1T-NbS2, substitutional vanadium on the Nb site, 1 of 9 replaced / rVV10 (remark: doubtful) / net spin moment of the cell: 1.815 μB
Zn2Au5 [C2/c], (110)-oriented surface, film thickness 9.1 Å / PBEsol / work function: 4.91 eV
Ba2AgCu [P21/m], (010) surface, 6.9 Å film / LDA / work function: 1.77 eV
MoW2Ta2S10, neutral Ta_W (site 1 of 2) in a sheet, 30-site supercell / PBEsol / work function: 5.82 eV
Al4CoRu3 [I4/mmm], (100)-oriented surface, film thickness 6.2 Å / r²SCAN+rVV10 / work function: 4.92 eV
Mo4VGeSi2 [I4/mcm] / PBEsol / density of states within about 0.4 eV of the Fermi level: 0.595 states/eV per atom / shear modulus (Hill average): 123.2 GPa / Young's modulus (Hill average): 315.6 GPa / elastic constant C11: 414.9 GPa / elastic constant C12: 175.6 GPa / elastic constant C13: 145.9 GPa
ZrSn2S4Se2 [C2/m] / HSE06+D3(BJ) / calculated widest gap near the Fermi level: 1.222 eV / calculated gap between filled and empty levels: 1.222 eV
PtRhCa6 [Amm2], neutral Vac_Ca (site 1 of 4), 24-site supercell, all Δμ = 0 relative to the elemental phases / r²SCAN / defect formation energy: 2.05 eV
Ga6PAs5 [C2], neutral Vac_As (site 3 of 3), 36-site supercell, all Δμ = 0 relative to the elemental phases / PBEsol / defect formation energy: 3.23 eV
Mo2SrSi2C [P4/mmm], P_C, 1 of 4 replaced / HSE06 / substitution energy: 0.12 eV
RbTlI2 [R3m], (11-20) surface, 9.8 Å film / r²SCAN / ionization energy: 5.31 eV
BiAlSe [P21/m], 2D form, layer number N = 1 / optB88-vdW / calculated band gap: 1.19 eV
Cm3CdO4 [R-3m], neutral Vac_Cd, 32-site supercell / PBEsol / mean outward shift of the defect site's first shell of neighbours: 0.039 Å / largest shift of a host atom: 0.226 Å
TiMgN2 [R-3m], (11-20)-oriented surface, film thickness 7.5 Å / HSE06 / electron affinity: 3.02 eV
Au2Nb [P6/mmm], Al_Nb, 1 of 9 replaced / r²SCAN+SOC (remark: doubtful) / substitution energy: 0.77 eV
L12 TiCo3 [Pm-3m], (311) surface, 5.3 Å film / r²SCAN+rVV10 (remark: doubtful) / density of states within about 0.2 eV of the Fermi level: 0.714 states/eV per atom / spin polarisation near the Fermi level: -45.31 % / largest spin moment on one atom: 1.881 μB
Ge2Si [I41/amd], (101)-oriented surface, H-capped slab of thickness 7.7 Å / HSE06@PBE / ionization energy: 4.88 eV
AlGa3Au4Sr2 [P-4m2], neutral Ga_i, 30-site supercell, all Δμ = 0 relative to the elemental phases / r²SCAN / defect formation energy: 1.39 eV
TlSbF6 [C2/m], (100)-oriented surface, film thickness 7.6 Å / PBEsol / ionization energy: 8.85 eV
Mg2Mn2Te3Se [Fmm2] / evGW0@r²SCAN (remark: not the ground state) / calculated band gap: 2.65 eV
VLaN2 [P31], O_N, 1 of 18 replaced / PBEsol / substitution energy: -1.95 eV
Pb5STe4 [C2/m] / r²SCAN (remark: doubtful) / hole mass (harmonic mean over directions): 0.148 m_e
CuSbS [Pnma], (010)-oriented surface, film thickness 7.9 Å / r²SCAN / surface energy: 0.40 J/m2
W2Mo2P5As3 [Cm], neutral P vacancy (next to 2 Mo, 1 P and 2 W), 36-atom cell / PBEsol / density of states within about 0.4 eV of the Fermi level: 0.360 states/eV per atom
AuBi2Sb [R-3m], (10-10) surface, 7.4 Å film / HSE06 / density of states within about 0.2 eV of the Fermi level: 0.224 states/eV per atom
Co2TiSc [P4/mmm] / PET-OMat-S (machine-learned potential) / energy of formation: -0.39 eV/atom
VAgO3 [C2/c], Ta_V, 1 of 8 replaced / HSE06 (remark: doubtful: this method may have relaxed the cell to another structure than the given one) / calculated widest gap near the Fermi level: 3.578 eV / calculated gap between filled and empty levels: 3.578 eV
Al3CuNiPt [P3m1], neutral Cu_Pt, 36-site supercell, all Δμ = 0 relative to the elemental phases / r²SCAN-L (remark: doubtful: it includes the strain energy of another functional's geometry) / defect formation energy: 1.60 eV
Co2CsP2 [I4/mmm], (100)-oriented surface, film thickness 3.6 Å / PBEsol / density of states within about 0.2 eV of the Fermi level: 1.128 states/eV per atom
Cs2GeBr6 [Fm-3m] / PET-OMat-S (machine-learned potential) / volume: 38.1 Å³/atom
zircon-type VLuO4 [I41/amd], (100)-oriented surface, film thickness 3.5 Å / r²SCAN / surface energy: 0.79 J/m2
In2Ag9Sr3 [C2/m], Al_In, 1 of 4 replaced / PBEsol / density of states within about 0.4 eV of the Fermi level: 0.423 states/eV per atom